reaction SiH₂CH₃* → CH₃* + SiH₂* on Si-terminated PtSi(011) (axes b < a < c)
functional: rev-vdW-DF2
C-Si distance in the transition state (breaking bond): 2.08 Å
magnitude of the transition state's imaginary frequency (rigid slab): 165 cm-1
net Bader charge on the adsorbate in the transition state: 0.20 e
zero-point correction to the forward barrier: -0.04 eV

SiCl₂CH₃* dissociation to CH₃* and SiCl₂* on the silicon-terminated hexagonal MoSi₂(101̄1) surface
functional: rev-vdW-DF2
C-Si distance in the transition state (breaking bond): 2.16 Å
magnitude of the transition state's imaginary frequency (rigid slab): 224 cm-1
net Bader charge on the adsorbate in the transition state: -0.45 e
zero-point correction to the forward barrier: -0.05 eV

dissociation of Si(CH₃)(OC(CF₃)(CHC(CF₃)(O)))* into SiOC(CF₃)(CHC(CF₃)(O))* and CH₃* on the Ir(111) surface
functional: rev-vdW-DF2
C-Si distance in the transition state (breaking bond): 2.60 Å
magnitude of the transition state's imaginary frequency (rigid slab): 79 cm-1
net Bader charge on the adsorbate in the transition state: 0.39 e
zero-point correction to the forward barrier: -0.02 eV

decomposition of adsorbed Si(CH₃)₂(OH) to adsorbed Si(CH₃)(OH) and adsorbed CH₃ on the Ru(0001) surface
functional: rev-vdW-DF2
C-Si distance in the transition state (breaking bond): 2.23 Å
magnitude of the transition state's imaginary frequency (rigid slab): 166 cm-1
net Bader charge on the adsorbate in the transition state: 0.17 e
zero-point correction to the forward barrier: -0.02 eV